Formula	Space group	Case	Functional	Remark	Result
Al4MgO8Zn	F-43m, cubic	-	r2SCAN meta-GGA	-	magnetic moment 0.0 μB/atom
CdCl2	P-3m1, trigonal	(0001) slab	r²SCAN+rVV10	-	ionization potential 8.3 eV
Au18Ba3Rb2	R-3m, rhombohedral	-	r²SCAN+rVV10	-	bulk modulus 60 GPa
AgNiO2	C2/m, monoclinic	-	r2SCAN meta-GGA	-	bulk modulus 159 GPa
FLaO2	P21/m, monoclinic	spin polarization neglected	r2SCAN meta-GGA	-	volume 13 Å³/atom
AlCoMo2Ti4	R-3m, rhombohedral	-	r2SCAN meta-GGA	-	density 6.48 g/cm³; cohesive energy 5.08 eV/atom; states at Fermi level 0.692 per eV per atom
KO2Ta	P63/mmc, hexagonal	-	HSE06 hybrid DFT	-	calculated band gap 2.0 eV
Ho2ZrOs2Si3	Cmcm	-	r2SCAN meta-GGA	-	density 10.10 g/cm³; energy above competing phases 42 meV/atom; states at Fermi level 0.48 per eV per atom
LaNO2Ti	P212121, orthorhombic	F at the O position	a hydrogen-like model (on r²SCAN's band mass)	a hydrogen-like estimate	dopant donor level below the conduction-band bottom 0.00 eV; defect's deepest level, from the nearer band edge 0.00 eV
HgS2W	P-6m2, hexagonal	-	r2SCAN meta-GGA	-	formation energy -0.7 eV/atom
La2NiSi2	Cmcm, orthorhombic	-	r2SCAN meta-GGA	-	volume 23 Å³/atom
BrClO47Ru11	P1, triclinic	-	optB86b-vdW	-	density 3.45 g/cm³; energy above competing phases 47 meV/atom
Al2S4Sr	Cccm, orthorhombic	-	HSE06 hybrid DFT	-	calculated band gap 2.4 eV
Si3Zr2	Pmma, orthorhombic	(001) slab	r2SCAN meta-GGA	-	work function 4.2 eV
Bi6C14Cs2Pb	P-3, trigonal	-	r²SCAN+rVV10	-	density 6.37 g/cm³; energy above competing phases 101 meV/atom; cohesive energy 5.56 eV/atom; states at Fermi level 0.11 per eV per atom
NiSc2Si6	Cmmm, orthorhombic	(151) slab, spin polarization neglected	r2SCAN meta-GGA	-	work function 4.4 eV
F2Ga5InO8	C2/m, monoclinic	-	rev-vdW-DF2	-	volume 11 Å³/atom
CoGa2	P4/mmm, tetragonal	(100) slab	PET-MAD	-	adsorption energy of whole H2 by a learned potential, which relaxed the structures -0.11 eV
NbO5W	C2/m, monoclinic	-	r²SCAN+U	-	bulk modulus 166 GPa
Mn2FeAl	Imm2	-	r2SCAN meta-GGA	-	volume 13 Å³/atom
GdH3Lu2O3	I-4m2, tetragonal	-	PBEsol, at the ground state's structure	-	estimated depth of Ce³⁺'s 5d level below the conduction band 0.73 eV
C2La2O7	P42/m, tetragonal	-	HSE06 hybrid DFT	-	calculated least direct gap 5.64 eV
Mg7Cd8Zn16SnTe32	P1	-	HSEsol	-	volume 31 Å³/atom
Au4BaK2	Immm, orthorhombic	-	r2SCAN meta-GGA	-	volume 31 Å³/atom
LaS3Sb4Sc4Sr2	I4/mmm, tetragonal	-	r2SCAN meta-GGA	-	magnetic moment 0.0 μB/atom
BeSb2Sr2	I-42d, tetragonal	elements: metals	r²SCAN+rVV10	another defect is cheaper	energy of the cheapest swap of two unlike atoms 3.84 eV
KSb3Sn2Ti3	P6/mmm, hexagonal	(0001) slab	r²SCAN+rVV10	-	work function 3.4 eV
As2Ir2Tl	I4/mmm, tetragonal	-	r2SCAN meta-GGA	-	states at Fermi level 0.20 per eV per atom
Au2C2Ta3	R-3m, rhombohedral	-	r2SCAN meta-GGA	-	magnetic moment 0.0 μB/atom
BaBe13	P-3, trigonal	-	r2SCAN meta-GGA	-	largest atomic moment 0.05 μB; magnetisation 0.01 T; size of the spin polarisation at Fermi level 9 %
Pd2Cu8AgAu13	Cmm2	-	r2SCAN meta-GGA	-	magnetic moment 0.0 μB/atom
Ca5Lu2O8	Immm, orthorhombic	-	r2SCAN meta-GGA	-	density 5.24 g/cm³; energy above competing phases 76 meV/atom; cohesive energy 6.14 eV/atom